{"formula": "gaseous SbOBr", "case": "name: bromooxoantimony", "xc": "G0W0@ωB97X-D3(BJ)//ωB97X-D3(BJ)", "remark": "not checked against measurements", "binding energy of occupied level 8, counted from the highest, with levels of like energy grouped [eV]": 28.1}
{"formula": "amorphous InGaZnO_x (In/Ga/Zn molar ratio 2/1/3)", "case": "O atom (bonded to 2 In, 1 Ga and 1 Zn; 3.08 Å from the defect) at an O vacancy holding one H (charge -1; as H on metal; the missing O was bonded to 2 In and 1 Ga; nearest metals In at 1.9 Å, Ga at 1.9 Å, In at 2.4 Å, Zn at 2.6 Å and Zn at 3.3 Å)", "xc": "r2SCAN", "remark": "such values missed their lab check; a learned potential made the glass; it may ionize in a larger cell; metals trap two of the electrons, and in HSE06 such forms are almost never as stable as charge +1", "electric quadrupole coupling constant C_Q of the O-17 nucleus [MHz]": 3.72, "asymmetry parameter η of the electric field gradient tensor": 0.88}
{"formula": "amorphous form of Ga2O3", "case": "Ga atom (with a share of the trapped electrons; neighbours O at 1.85, 1.93 and 1.99 Å; nearest metal Ga at 2.47 Å; 1.46 Å from the defect) at an O vacancy with one H 2.4 Å away (charge -1; as H on metal; the missing O was bonded to 4 Ga; the metals nearest to the vacant site are Ga at 1.2 Å, Ga at 1.5 Å, Ga at 3.2 Å, Ga at 3.4 Å and Ga at 3.4 Å)", "xc": "r2SCAN ΔSCF", "remark": "not checked against measurements; a learned potential made the glass; metals trap two of the electrons; without the cell's charged background, about 0.2 eV higher per unit of positive charge", "Ga 2p core-level binding energy shift relative to the Ga average in the defect-free film [eV]": -0.12}
{"formula": "Si-O bond breaking by H2O in the water-solvated Si(OSiH3)F2-OSiH3 cluster model of SiO2", "case": "associative mechanism, in pure water, 2 extra water molecules treated explicitly", "xc": "PBE0-D3(BJ)/SMD//B3LYP-D4", "remark": "this method missed its lab check", "overall free-energy barrier ΔG‡ (25 °C, largest climb from the reactants or any earlier minimum) [kJ mol⁻¹]": 58.1, "common logarithm of the transition-state theory (TST) rate per bond per second in pure water at 25 °C": 2.6}
{"formula": "an extra Ag atom in amorphous HfO2", "case": "charge +1, mean over cells", "xc": "r2SCAN", "remark": "a learned potential made the glass", "Bader charge of Ag at the transition state of migration [e]": 0.59, "N↑ − N↓ at the saddle point of migration [μ_B]": 0.0, "distance between Ag and the closest neighboring atom in the activated state of migration [angstrom]": 2.18, "strain energy of the glass at the transition state of migration [eV]": 2.61}
{"formula": "SiH3SiH2SiH2 adsorbed on Ni/Si-terminated NiSi(111) precovered with 7.8 Ni per nm²", "case": "1.16 nm² cell", "xc": "rev-vdW-DF2", "remark": "an adsorbate has partly split; an adsorbed state may be short-lived", "shortest Si–Ni bond length between adsorbate and surface [angstrom]": 2.24, "shortest H–Ni bond length between adsorbate and surface [angstrom]": 1.59, "longest Si-H bond length in the adsorbate [angstrom]": 1.72, "d_max(Si-Si) within the adsorbate [angstrom]": 2.74}
{"formula": "nickel monoaluminide", "sg": "Pm-3m", "case": "randomly distributed substitutional In on Al sites, 50% of Al sites, equivalent to 25.0 per 100 total lattice sites", "xc": "PBEsol", "closest Al···Al contact [angstrom]": 2.81, "shortest Al–In distance [angstrom]": 2.87, "shortest Al–Ni distance [angstrom]": 2.37, "closest In···In contact [angstrom]": 2.89, "shortest In–Ni distance [angstrom]": 2.51, "closest Ni···Ni contact [angstrom]": 2.57}
{"formula": "clean Co(0001) surface", "case": "surface Co atom (bonded to 9 Co, and to O and C of the adsorbate; level with the adsorbate-free surface's top heavy atom; one of 2 alike) beside the adsorbed product of the step Mo(CO)6 → Mo(CO)5* + CO*, at a coverage of 1.19/nm²", "xc": "r2SCAN+rVV10", "remark": "the product may have lower forms", "smallest bond length d(Co–Co) [angstrom]": 2.40, "upper end of the Co–Co bond-length range [angstrom]": 2.53, "surface–adsorbate Co–O bond length [angstrom]": 2.07, "surface–adsorbate Co–C bond length [angstrom]": 2.15}
{"formula": "a shorted capacitor of tetragonal (P4mm) PbZr0.5Ti0.5O3 (001) between Ni(001) electrodes", "case": "17 cation planes thick, ending in PbO, ordered alloy, fcc Ni strained to fit the film, single domain", "xc": "PBEsol on r2SCAN+rVV10 geometries", "remark": "the same calculation in HSE06 missed its lab check; an interface reacted", "conduction-band offset from the electrode Fermi level (P away from the interface) [eV]": 1.07, "φ_Bn at the interface where P points from the film into the electrode [eV]": 0.90, "depth of the valence-band maximum below the electrode Fermi level (P away from the interface) [eV]": 1.32, "hole Schottky barrier height with polarization pointing toward the interface [eV]": 1.48}
{"formula": "interstitial Rh in amorphous ZnSnO3", "case": "q = +3, E_F = E_g/2 above the VBM, average of the lowest-energy sites of all cells", "xc": "DD-PBE0 on r2SCAN geometries", "remark": "not checked against measurements; a learned potential made the glass", "solution energy relative to a free Rh atom [eV]": -6.15}
{"formula": "rhombohedral perovskite LAO", "case": "Hf-on-Al substitution adjacent to an O-site vacancy (Hf_Al–V_O), most stable geometry for each charge state", "xc": "HSE06", "remark": "rough, as the host's stress is far from linear; not checked against measurements", "shift of the defect formation energy on -1.5% hydrostatic volume change, q = +1, Fermi level pinned at the valence band maximum [meV]": 238, "shift of the defect formation energy on +1.5% hydrostatic volume change, q = +1, Fermi level pinned at the valence band maximum [meV]": -233, "E_form(ε_biax = +2%) − E_form(ε_biax = 0), (001) plane, q = +1, E_F = E_V [meV]": -413, "change in defect formation energy at -1% strain under uniaxial stress along [100] for charge state +1, most favorable orientation, Fermi level at the VBM [meV]": 112, "change in defect formation energy at +1% strain under uniaxial stress along [100] for charge state +1, most favorable orientation, Fermi level at the VBM [meV]": -52}
{"formula": "carbon", "sg": "Fd-3m", "case": "carbon vacancy at the Frank partial dislocation bounding an extrinsic stacking fault, Burgers vector 1/3⟨111⟩, line along ⟨110⟩, fault plane (111), core structure: 5/7 ring, with every atom fourfold, one defect per 10.1 Å of line", "xc": "HSE06 on r2SCAN geometries", "remark": "the same calculation in r2SCAN missed its lab check in Si", "dislocation binding energy for a Fermi level 0.15 eV above the valence band maximum, positive if attractive [eV]": 6.35, "dislocation binding energy for a Fermi level 4.24 eV above the valence band maximum, positive if attractive [eV]": 5.70}
{"formula": "In–N bond cleavage in InCl2(H2O)-NHIn(OH)2(H2O) (a cluster model of InN) by HF2⁻ in aqueous solution", "case": "microsolvated by 3 extra waters, 1 mol/L etchant, metal binds the entering ligand first", "xc": "ωB97M-V/C-PCM//B3LYP-D4", "remark": "this method missed its lab check; the metal has fewer neighbors than in many solids, so may react far more easily than its film; the metal may hold too few waters; ωB97M-V's barriers on metals are below measured ones; forms with a further bridge, which can be much lower, were left out", "maximum Gibbs energy rise from the reactants or any on- or off-path minimum to a later transition state at 25 °C [kJ mol⁻¹]": 72.3, "log10 of the pseudo-first-order Eyring rate constant per bond in s⁻¹ at 25 °C and 1 mol/L etchant": 0.1}
{"formula": "amorphous La2O3 network", "case": "reaction La-O + H2 → La-H + H-O of one molecule with one La-O bond, after reaction at a representative 2.86 Å La–O bond, attacked La with 8 O neighbours, leaving O with 4 La at 92°, 93°, 159° to the bond", "xc": "r2SCAN+rVV10", "remark": "a learned potential made the glass; other bonds change too; the molecule falls apart with no barrier", "net charge on the attacked La by Bader partitioning [e]": 2.04, "partial charge (Bader) on the leaving O [e]": -1.39, "Bader charge on the attacking H atom of the molecule [e]": -0.61, "Bader charge of the transferred hydrogen [e]": 0.59}
{"formula": "3C-silicon carbide", "case": "W-on-Si substitution (W_Si), 3C polytype, charge 0, spin 1, about Td symmetry, nucleus: C with 3 Si at 1.87 Å and 1 W at 2.03 Å, 2.03 Å from the atom with the most spin, mean of 4 alike", "xc": "r2SCAN on HSE06 geometries", "∫(ρ↑ − ρ↓) dV over the atom's Voronoi cell [electrons]": 0.052}
{"formula": "gas-phase ion-pair formation e⁻ + HfBr(NMe2)3 → HfBr(NMe2)2⁻ + NMe2⁺ (rearranged) + e⁻", "xc": "ωB97M-V//ωB97X-D3(BJ)", "remark": "not checked against measurements", "reaction threshold energy from thermochemistry at 0 K [eV]": 9.51}
{"formula": "solid In2(C4H7O3)2(Me)4 (C4H7O3 has SMILES COC(=O)C(C)[O-])", "case": "molecular crystal, space group P21", "xc": "r2SCAN-D4//rev-vdW-DF2", "remark": "the same calculation in rev-vdW-DF2 missed its lab check on differences between like compounds; melting and decomposition are ignored; this method overstates metal-organics' vapor pressures, on average over tenfold", "log₁₀(P_sat/Pa) at 25 °C": -1.2, "log₁₀(P_sat/Pa) at 50 °C": 0.5, "log₁₀(P_sat/Pa) at 100 °C": 3.1, "log₁₀(P_sat/Pa) at 150 °C": 5.1, "T_sub at a vapor pressure of 1 Torr [K]": 353}
{"formula": "amorphous InZnO_x (In/Zn = 2/1)", "case": "Zn atom (bonded to 4 O; to 5 O without the defect; 2.38 Å from the defect) at an O vacancy (charge +2; the missing O was bonded to 3 In and 1 Zn; nearest metals In at 2.3 Å, Zn at 2.4 Å, In at 2.7 Å, In at 2.8 Å and In at 3.0 Å)", "xc": "r2SCAN", "remark": "not checked against measurements; a learned potential made the glass; includes a lasting rearrangement of the glass; without the cell's charged background, about 0.2 eV higher per unit of positive charge; with the core hole its sign may differ", "Zn 1s binding energy shift without final-state effects, relative to the Zn average in the defect-free film [eV]": 0.48, "Zn 1s binding energy shift without final-state effects, relative to the same atom in the absence of the defect [eV]": 0.53}
{"formula": "rock-salt Zn0.67Mg0.33O with 4.17% of the cations replaced by Li and 2.08% of the O atoms removed for charge neutrality", "case": "σ = 0, single SQS configuration, Zn30Mg16Li2O47", "xc": "r2SCAN+rVV10", "average volume per cation [Å3]": 18.92}
{"formula": "alpha-tin monoxide", "sg": "P4/nmm", "case": "O-site vacancy adjacent to the H interstitial (V_O–H_i), charge +1, Cs but nearly D2d symmetry, atom: the defect's H, with 4 Sn and 4 O as neighbours", "xc": "r2SCAN", "remark": "the H fills the vacancy", "ω_E (stiffest axis, all other atoms clamped) [1/cm]": 850, "ν̃_E (intermediate-stiffness axis, all other atoms fixed) [1/cm]": 830, "Einstein-oscillator wavenumber ν̃_E for one atom vibrating along its axis of smallest force constant in an otherwise rigid lattice [1/cm]": 416}
{"formula": "(-111)-oriented monoclinic HfO2 after surface hydroxylation (2.3 × 10¹⁴ terminal and 2.3 × 10¹⁴ bridging OH groups/cm²)", "case": "I atom (bonded to Hf of the surface) of intact adsorbed SiI4, at a coverage of 0.76/nm²", "xc": "PBEsol ΔSCF on r2SCAN+rVV10 geometries", "remark": "not checked against measurements; partly dissociated, with a bond stretched by over 18%; at best metastable, as a reacted form is lower", "I 3d5/2 core-level shift (CLS) from the line of I bound to Si in gas-phase SiI4 [eV]": -2.42}
{"formula": "nickel", "sg": "Fm-3m", "case": "substrate-free layer, 1.8 nm thick, parallel to the (111) plane, 9-layer slab", "xc": "RPBE on rescaled PBEsol geometries", "remark": "this method missed its lab check on elements' work functions", "work function Φ [eV]": 4.81}
{"formula": "amorphous InGaO_x (In/Ga = 1/1)", "case": "O atom (neighbours Ga at 1.82 Å (which has 4 O), Ga at 1.84 Å (4 O), In at 2.24 Å (6 O); 1.98 Å from the defect) at an O vacancy (charge +2; the missing O was bonded to 1 In and 2 Ga; nearest metals Ga at 2.2 Å, Ga at 2.3 Å, In at 2.5 Å, Ga at 2.8 Å and Ga at 3.6 Å)", "xc": "LAK on r2SCAN geometries", "remark": "such values missed their lab check; a learned potential made the glass; the sign means little, as η is near 1", "electric quadrupole coupling constant C_Q of the O-17 nucleus [MHz]": 4.51, "asymmetry parameter η of the electric field gradient tensor": 0.95}
{"formula": "the product complex of the gas-phase protolysis Rh(CH2CHCH2)3 + HBr → Rh(CH2CHCH2)2Br + CH3CHCH2", "case": "singlet", "xc": "ωB97X-D3(BJ)", "entropy relative to the separated reactants at 298 K and 1 bar [J/(mol K)]": -145.2, "Hirshfeld charge of the first reactant fragment [e]": 0.32}
{"formula": "(2×2)-O/Ru(0001) (0.25 ML, hcp hollow)", "case": "surface Ru atom (bonded to 9 Ru, and to I of the adsorbate; 1.2 Å below the adsorbate-free surface's top heavy atom) beside intact adsorbed HI, at a coverage of 0.99/nm²", "xc": "r2SCAN+rVV10", "remark": "at best metastable, as a reacted form is lower", "smallest bond length d(Ru–Ru) [angstrom]": 2.58, "upper end of the Ru–Ru bond-length range [angstrom]": 2.72, "surface–adsorbate Ru–I bond length [angstrom]": 2.72}
{"formula": "antiferrodistortive STO", "case": "Ag-on-Ti substitution (Ag_Ti), charge -1, spin 1, about C1 symmetry, nucleus: Ti with 6 O at 1.84 to 2.06 Å, 3.9 Å from the atom with the most spin, mean of 3 alike", "xc": "HSE06", "remark": "some of the distortion may be the host's own", "∫(ρ↑ − ρ↓) dV over the atom's Voronoi cell [electrons]": 0.019, "spin-up minus spin-down s occupation in the atom's PAW sphere [electrons]": 0.003, "integrated p spin density inside the atomic PAW sphere [electrons]": 0.006, "integrated d spin density inside the atomic PAW sphere [electrons]": 0.018}
{"formula": "clean In0.5Ga0.5As(110) slab", "case": "F atom (bonded to 2 In of the surface) of reacted ClF3 (split into Cl (on As and In), F (on Ga), F (on In) and F (on Ga and In)), at a coverage of 0.69/nm²", "xc": "r2SCAN ΔSCF on r2SCAN+rVV10 geometries", "remark": "not checked against measurements; the alloy is an ordered stand-in; other products may be lower", "F 1s chemical shift referenced to gas-phase ClF3, mean of 3 F bonded to Cl [eV]": -4.16, "initial-state contribution to the F 1s XPS shift relative to F bonded to Cl in the isolated ClF3 molecule, averaged over 3 such atoms [eV]": -2.12, "final-state (screening) contribution to the F 1s binding-energy shift relative to F bonded to Cl in gaseous ClF3, averaged over 3 such atoms [eV]": -2.04}
{"formula": "monolayer Ga2SSe2 in the α-In2Se3 structure with atomic sequence Se–Ga–S–Ga–Se from bottom to top", "case": "polar initial geometry, 4-coordinated metal lower and 6-coordinated metal upper, then relaxed", "xc": "HSE06 on r2SCAN+rVV10 geometries", "remark": "not checked against measurements", "computed band-gap energy [eV]": 2.24}
{"formula": "a shorted capacitor of polar (Pca21) ZrO2 (001) between W(110) electrodes", "case": "8 cation planes thick, bcc W strained to fit the film, abrupt single-domain model, polarization counted from cubic fluorite, with 1 O added for each outermost cation at its top interface, polarized away from the top interface", "xc": "r2SCAN+rVV10", "remark": "not checked against measurements", "electron barrier shift ΔΦ_e at the upper interface (nonstoichiometric minus stoichiometric) [eV]": 0.34}
{"formula": "reactant complex of the protolysis reaction Sb(N(CH3)2)3 + CH3OH → Sb(N(CH3)2)2(CH3O) + HN(CH3)2 in the gas phase", "case": "multiplicity = 1", "xc": "PW6B95-D3(BJ)//ωB97X-D3(BJ)", "remark": "not checked against measurements", "enthalpy relative to the separated reactants at 298 K [kJ mol⁻¹]": -22.1}
{"formula": "rutile titanium dioxide", "case": "W-on-Ti substitution (W_Ti), charge 0, spin 1, about Cs symmetry, nucleus: O with 1 W at 1.94 Å and 2 Ti at 1.96 to 2.06 Å, 2.06 Å from the atom with the most spin", "xc": "r2SCAN on HSE06 geometries", "remark": "in a test radical the isotropic part was over 25% off the all-electron value", "¹⁷O Fermi contact term [MHz]": 1.70, "electron–nuclear dipolar coupling constant T for ¹⁷O (A∥ = A_iso + 2T) [MHz]": -1.32}
{"formula": "Sc–N bond cleavage in Sc(OH)F(H2O)-NHSc(OH)2(H2O) (a cluster model of ScN) by HF2⁻ in aqueous solution", "case": "microsolvated by 3 extra waters, 1 mol/L etchant, metal binds the entering ligand first", "xc": "ωB97M-V/SMD//B3LYP-D4", "remark": "this method missed its lab check; the change with temperature is unreliable; the metal has fewer neighbors than in many solids, so may react far more easily than its film; the metal may hold too few waters; ωB97M-V's barriers on metals are below measured ones; forms with a further bridge, which can be much lower, were left out", "overall free-energy barrier ΔG‡ (80 °C, largest climb from the reactants or any earlier minimum) [kJ mol⁻¹]": 49.6, "log10 of the pseudo-first-order Eyring rate constant per bond in s⁻¹ at 80 °C and 1 mol/L etchant": 5.5}